| formula | symmetry | functional | result |
|---|---|---|---|
| CsLa3O2N2 | Cm | GW (G0W0@r²SCAN) | computed energy band gap 1.9 eV |
| monoclinic sodium beryllium fluoroborate | No. 4 | r²SCAN | formation enthalpy -3.0 eV/atom |
| Ca2ScAsS2 | I4/mmm | HSE06 | computed energy band gap 0.5 eV |
| hexagonal lithium palladium hydride Li3PdH4 | No. 187 | PBEsol | net magnetic moment μ 0.0 Bohr magnetons per atom |
| tetragonal lithium beryllium germanide LiBeGe | No. 129 | r²SCAN+rVV10 | formation enthalpy -0.1 eV/atom |
| tetragonal CuGaSi2As4 | No. 112 | HSE06 | computed Eg^dir 1.00 eV; D_calc 4.80 g/cm3; ΔE vs. competing phases 12 meV/atom |
| orthorhombic YPTe | No. 62 | HSE06 | computed Eg^dir 0.93 eV; computed fundamental gap including spin–orbit effects 0.36 eV |
| orthorhombic mercury zinc sulfide HgZnS2 | No. 26 | r²SCAN+rVV10 | conduction-band density of states effective mass 0.12 mₑ; electron effective mass in the lightest direction 0.12 mₑ; heaviest principal electron mass 0.14 mₑ; interband spacing to the next-higher band at the electron band edge 1.27 eV; hole DOS mass 0.87 mₑ; lowest hole effective mass in any crystal direction 0.32 mₑ |